Crystal & Space group & System & Theory & Remark & ΔE$_f$ [eV] \\
\hline
Y$_2$RhSi$_2$ & No. 12 & neutral point defect $\mathrm{V_{Rh}}$, 30-atom host supercell, chemical potentials taken from the elemental phases & r2SCAN & - & 2.84 \\
HCrO$_2$ & No. 9 & neutral point defect $\mathrm{H_{i}}$, 32-atom host supercell, chemical potentials taken from the elemental phases & PBEsol & doubtful: it relaxed to a cell whose proportions differ from the given one's by over 8% & 1.93 \\
AlSi$_2$O$_6$ & No. 21 & neutral point defect $\mathrm{Al_{Si}}$, 36-atom host supercell, chemical potentials taken from the elemental phases & r2SCAN & - & 2.94 \\
NbWAl$_6$ & No. 12 & neutral point defect $\mathrm{V_{Al}}$ (next to 8 Al, 3 Nb and 1 W), 24-atom host supercell, chemical potentials taken from the elemental phases & optB88-vdW & doubtful: it includes the strain energy of another functional's geometry & 1.15 \\
V$_2$CoAl & No. 139 & neutral point defect $\mathrm{v_{V}}$ (next to 5 Al, 4 Co and 5 V), 32-atom host supercell, chemical potentials taken from the elemental phases & PBEsol & - & 3.02 \\
Fe$_8$Co & No. 139 & neutral point defect $\mathrm{V_{Fe}}$ (next to 2 Co and 6 Fe), 27-atom simulation cell, Fe-rich chemical potentials & PBEsol & - & 2.42 \\
CsMnAs & P4/nmm & neutral Mn-on-As antisite, 24-atom cell, from the pure elements & LDA & doubtful: it includes the strain energy of another functional's geometry & 4.68 \\
RbBrCl2 & R-3m & neutral Rb vacancy, 48-atom cell, from the pure elements & AM05 & doubtful: it includes the strain energy of another functional's geometry & 4.54 \\
ordered Ga$_{0.5}$Al$_{0.5}$As$_{0.875}$Sb$_{0.125}$ & No. 8 & neutral point defect $\mathrm{V_{Al}}$ (site 4 of 4), 32-atom host supercell, chemical potentials taken from the elemental phases & GAM & doubtful & 1.98 \\
Ni$_5$Cu$_3$ & No. 166 & neutral point defect $\mathrm{Cu_{Ni}}$ (site 2 of 3), 32-atom simulation cell, Ni-rich chemical potentials & r2SCAN & - & -0.23 \\
TaNbFe2B2 & Amm2 & neutral Ta vacancy, 30-atom cell, from the pure elements & PBEsol & - & 5.07 \\
LaIrRhSnP & No. 129 & neutral point defect $\mathrm{Sn_{Rh}}$, 30-atom host supercell, chemical potentials taken from the elemental phases & r2SCAN & - & 2.92 \\